LAK ΔSCF on r²SCAN geometries run on amorphous In-Ga-O with In:Ga = 1:2, Ga atom (with a share of the trapped electrons; neighbours O at 1.84, 1.90 and 1.93 Å; nearest metal Ga at 2.64 Å; 1.62 Å from the defect) at an O vacancy (charge 0; the missing O was bonded to 1 In and 3 Ga; nearest metals Ga at 1.6 Å, Ga at 1.7 Å, Ga at 2.3 Å, In at 2.7 Å and Ga at 3.2 Å) (remark: not checked against measurements; a learned potential made the glass) finished: gallium 2p core-level binding energy minus its mean value in the film without defects = -0.79 eV
r²SCAN ΔSCF run on amorphous In-Ga-Zn-O (In:Ga:Zn = 2:1:2), Ga atom (neighbours O at 1.84, 1.85, 1.86 and 1.98 Å; nearest metal In at 2.99 Å; 2.72 Å from the defect) at interstitial H (charge +1; as a hydroxyl; nearest metals In at 2.6 Å, In at 2.7 Å, Ga at 2.7 Å, In at 2.8 Å and In at 3.0 Å) (remark: not checked against measurements; a learned potential made the glass; without the cell's charged background, about 0.2 eV higher per unit of positive charge) finished: gallium 2p core-level binding energy minus its mean value in the film without defects = 0.38 eV
HSE06 ΔSCF on r²SCAN geometries run on amorphous Ga-Zn-O with Ga:Zn = 2:1, Ga atom (neighbours O at 1.88, 1.89, 1.91 and 2.34 Å; H at 1.58 Å; nearest metal Zn at 2.75 Å; 1.58 Å from the defect) at interstitial H (charge -1; as H on metal; nearest metals Ga at 1.6 Å, Zn at 1.9 Å, Ga at 3.0 Å, Ga at 3.3 Å and Ga at 3.6 Å) (remark: not checked against measurements; a learned potential made the glass; usually not the lowest form at this charge; includes a lasting rearrangement of the glass; without the cell's charged background, about 0.2 eV higher per unit of positive charge) finished: gallium 2p core-level binding energy minus its mean value in the film without defects = -0.01 eV
HSE06 ΔSCF on r²SCAN geometries run on amorphous In-Ga-Zn-O (In:Ga:Zn = 3:2:1), Ga atom (neighbours O at 1.81, 1.83, 1.84 and 1.90 Å; nearest metal Zn at 3.00 Å), defect-free quenched configuration #7 (remark: not checked against measurements; a learned potential made the glass) finished: gallium 2p core-level binding energy minus its mean value in the film without defects = 0.21 eV
HSE06 ΔSCF on r²SCAN geometries run on amorphous Ga-Zn oxide (Ga:Zn = 5:1), Ga atom (neighbours O at 1.92, 1.93, 2.01 and 2.09 Å; H at 1.55 Å; nearest metal Ga at 2.87 Å; 1.55 Å from the defect) at interstitial H (charge -1; as H on metal; nearest metals Ga at 1.6 Å, Ga at 2.3 Å, Ga at 2.6 Å, Ga at 3.0 Å and Ga at 3.2 Å) (remark: not checked against measurements; a learned potential made the glass; usually not the lowest form at this charge; without the cell's charged background, about 0.2 eV higher per unit of positive charge) finished: gallium 2p core-level binding energy minus its mean value in the film without defects = -0.47 eV
HSE06 ΔSCF on r²SCAN geometries run on amorphous Ga2O3, Ga atom (neighbours O at 1.79, 1.83, 1.86 and 2.03 Å; nearest metal Ga at 3.07 Å; 2.4 Å from the defect) at interstitial H (charge +1; as a hydroxyl; nearest metals Ga at 2.4 Å, Ga at 2.4 Å, Ga at 2.6 Å, Ga at 2.7 Å and Ga at 3.4 Å) (remark: not checked against measurements; a learned potential made the glass; without the cell's charged background, about 0.2 eV higher per unit of positive charge) finished: gallium 2p core-level binding energy minus its mean value in the film without defects = 0.81 eV
r²SCAN ΔSCF run on wurtzite GaN [P63mc], interstitial Ir, charge +3, atom: Ga with 4 N at 1.81 to 2.10 Å and 1 Ir at 2.33 Å, 2.3 Å from the defect (remark: such values missed their lab check, which had only other elements) finished: Ga 2p binding energy shift with respect to the pristine bulk = 1.99 eV, initial-state contribution to the Ga 2p core-level shift relative to the perfect crystal = 2.14 eV, final-state relaxation contribution to the Ga 2p BE shift from the perfect-lattice value = -0.15 eV
LAK ΔSCF on r²SCAN geometries run on amorphous Ga-Zn-O with Ga:Zn = 1:5, Ga atom (with a share of the trapped electrons; neighbours O at 1.83, 1.94 and 1.94 Å; nearest metal Ga at 2.41 Å; 3.44 Å from the defect) at interstitial H (charge -1; as a hydroxyl; nearest metals Ga at 2.3 Å, Zn at 2.6 Å, Zn at 2.7 Å, Ga at 2.7 Å and Ga at 3.4 Å) (remark: not checked against measurements; a learned potential made the glass; metals trap two of the electrons, and in HSE06 such forms are almost never as stable as charge +1; without the cell's charged background, about 0.2 eV higher per unit of positive charge) finished: gallium 2p core-level binding energy minus its mean value in the film without defects = -0.51 eV